Calculations on the etch step (*NH)SiF3 + HF(g) + H2O(g) → *NH2 + H2O(g) + SiF4(g) (HF breaking the last Si-N back bond, with H2O as the proton's relay) on α-cristobalite SiO2(101) slab terminated by 4.9 single Si–OH groups per nm² of surface (supercell cross-section 1.63 nm²) with transition-state theory on r²SCAN+rVV10 (remark: this method missed its lab check on barriers; a lower path may exist) yield a log10 of the rate constant in s⁻¹ for reaction from the adsorbed state at 25 °C of -0.7, a log10 of the rate constant in s⁻¹ for reaction from the adsorbed state at 250 °C of 4.2 and a log10 of the rate constant in s⁻¹ for reaction from the adsorbed state at 600 °C of 6.8.
Calculations on the etch step (*Si)SiH2(OH) + HF(g) + H2O(g) → *SiH + H2O(g) + SiH2F(OH)(g) (HF breaking the last Si-Si back bond, with H2O as the proton's relay) on H-terminated Si(111) with one H per top-layer Si atom (1.15 nm^2 surface supercell) with transition-state theory on r²SCAN+rVV10 (remark: this method missed its lab check on barriers) yield a log10 of the rate constant (s⁻¹) from the adsorbed state at 25 °C of -10.0, a log10 of the rate constant (s⁻¹) from the adsorbed state at 250 °C of -1.1 and a log10 of the rate constant (s⁻¹) from the adsorbed state at 600 °C of 3.5.
Calculations on the reaction C (second layer) + Si (top layer) → C (top layer) + Si (second layer) (direct exchange between the top two layers; the two bonded atoms swap places directly, with no adatom or vacancy to help) on Si(001)-(2×1):H (periodic surface cell, 2.36 nm²) with transition-state theory on rev-vdW-DF2//r²SCAN+rVV10 (remark: not checked against measurements; a spin crossing wasn't calculated; a structure isn't fully relaxed; its electronic state is in doubt) yield a base-10 logarithm of the barrier-crossing rate constant in s⁻¹ at 400 °C of -7.4, a base-10 logarithm of the barrier-crossing rate constant in s⁻¹ at 600 °C of -2.6, a base-10 logarithm of the barrier-crossing rate constant in s⁻¹ at 800 °C of 0.5 and a base-10 logarithm of the barrier-crossing rate constant in s⁻¹ at 1000 °C of 2.6.
Calculations on the reaction H* + H* → H2(g) (recombinative desorption) at neighbouring atoms of two dimers in one row (Si-H and Si-H) on otherwise clean Si(001)-2×1, with one Ge atom in the nearest like top site that isn't bonded to the site (2.36 nm² cell) with transition-state theory on r²SCAN+rVV10 (remark: this method missed its lab check on barriers; a bare dimer is flat rather than buckled in some state) yield a base-10 logarithm of the barrier-crossing rate constant in s⁻¹ at 400 °C of -2.5, a base-10 logarithm of the barrier-crossing rate constant in s⁻¹ at 600 °C of 1.3, a base-10 logarithm of the barrier-crossing rate constant in s⁻¹ at 800 °C of 3.7 and a base-10 logarithm of the barrier-crossing rate constant in s⁻¹ at 1000 °C of 5.3.
Calculations on the reaction N-AlMe(OiPr)* + NH3 → N-Al(NH2)(OiPr)* + CH4 (co-reactant's ligand exchange; following N-H* + AlMe2(OiPr) → N-AlMe(OiPr)* + CH4; the grafted Al is bonded to one N and two NH2 of the surface) on β-Si3N4 (0001) surface with NH2 and NH densities of 6.0 and 6.0 nm⁻², respectively (periodic surface cell, 1.50 nm²) with transition-state theory on r²SCAN+rVV10 (remark: this method missed its lab check on barriers; a lower path may exist) yield a log10 of the rate constant in s⁻¹ from the adsorbed state at 300 °C of 3.7 and a log10 of the rate constant in s⁻¹ from the adsorbed state at 400 °C of 5.1.
With transition-state theory on RPBE//r²SCAN+rVV10, we obtain for the reaction H* + H* → H2(g) (recombinative desorption) with one atom from each of two neighbouring top atoms that aren't dimerised (GeH-H and GeH-H) on H-covered Ge(001)-2×1, strained by −3.0% in its plane (periodic surface cell, 2.41 nm²) (remark: r2SCAN+rVV10 missed its lab check on barriers; a lower path may exist) a base-10 logarithm of the barrier-crossing rate constant in s⁻¹ at 300 °C of -0.7, a base-10 logarithm of the barrier-crossing rate constant in s⁻¹ at 400 °C of 1.8 and a base-10 logarithm of the barrier-crossing rate constant in s⁻¹ at 500 °C of 3.6.